Computed values

Be₂AlNbO₆ in #148, temperature: 600
functional: r2SCAN meta-GGA
r2SCAN BTE lattice thermal conductivity along c at 600 K: 6.19 W/(m·K)

rhombohedral perovskite LaAlO₃, temperature: 600
functional: r2SCAN meta-GGA
r2SCAN BTE lattice thermal conductivity along c at 600 K: 6.09 W/(m·K)